Crystal & Symmetry & System & Method & Remark & Result & expt. \\
\hline
Na4OBr2 & I4/mmm & (001) surface, 14.5 Å film & PBE & - & E$_{vac}$ − E$_{VBM}$ 4.03 eV & - \\
YScN$_2$ (yttrium scandium nitride) & - & (110) surface slab, about 10 Å thick ({100} on the underlying cubic axes), with In for the outermost Y & HSE06 & - & CBM depth below vacuum 3.50 eV & - \\
Ca2BiNbO6 & Amm2 & Sr substituting for Ca, 1 in 8 & HSE06 & - & theoretical largest energy gap near the Fermi level 4.244 eV; theoretical energy gap between occupied and unoccupied states 4.244 eV & - \\
WMoN (tungsten molybdenum nitride) & R3m, rhombohedral & (11$\bar{2}$0) slab, 7.2 Å film & PBEsol & - & electronic DOS in a window of about ±0.2 eV centered on the Fermi energy 0.805 states/eV per atom & - \\
InGaSe$_2$ (indium gallium selenide) & R3m, rhombohedral & - & HSE06@PBE & - & theoretical band gap 0.95 eV & - \\
rock-salt RbBr & Fm-3m & (001) surface, 13.6 Å film & LDA (VWN) & - & theoretical lowest direct band-gap energy E$_{dir}$ 4.049 eV & bulk RbBr (NaCl structure, Fm-3m): band gap 7.51 eV \\
NiTeSe & P3m1 & (11-20) surface, 3.7 Å film & PBEsol & - & surface energy per unit area 0.55 J/m2 & - \\
CdHgSeTe & R3m, rhombohedral & - & HSEsol & - & theoretical lowest direct band-gap energy E$_{dir}$ 0.307 eV & - \\
Ni-Cd-Hg-Pb compound Ni$_6$CdHg$_2$Pb$_3$ & P$\bar{6}$m2, hexagonal & - & PBE & - & volume per atom 18.4 A^3/atom & - \\
Ti7WC4 & R3m & - & PBEsol & - & a-axis lattice constant 6.006 Å; c-axis lattice parameter 14.67 Å & - \\
ZrPtSi2 & Pmn21 & (100) surface, 8.1 Å film & MACE-MPA-0 (machine-learned potential) & - & surface energy per unit area 1.21 J/m2 & - \\
WMoS$_4$ (tungsten molybdenum sulfide) & Cm, monoclinic & two-dimensional (2D) nanosheet, 1 layer & LDA & - & E$_{vac}$ − E$_{VBM}$ 6.04 eV & - \\
HfTa$_2$C$_3$ (hafnium tantalum carbide) & P$\bar{3}$m1, trigonal & neutral Ta-on-Hf antisite defect, 48-atom cell, from the pure elements & MS2 & doubtful: it includes the strain energy of another functional's geometry & formation energy 0.96 eV & - \\
CdHgZn$_2$SeS$_3$ & Pm, monoclinic & - & MACE-MPA-0+D3(BJ) (machine-learned potential) & - & bulk modulus B 61 GPa & - \\
Sc$_3$InAlN$_5$ (scandium indium aluminum nitride) & Cm, monoclinic & substitutional Ti impurity at the Sc site (site 1 of 3), 1 in 9 & PBEsol & - & theoretical largest energy gap near the Fermi level 0.983 eV; theoretical energy gap between occupied and unoccupied states 0.000 eV & - \\
HfSnSe$_4$ (hafnium tin selenide) & P2/m, monoclinic & two-dimensional (2D) nanosheet, 2 layers & r2SCAN+rVV10 & - & E$_{vac}$ − E$_F$ 6.17 eV & - \\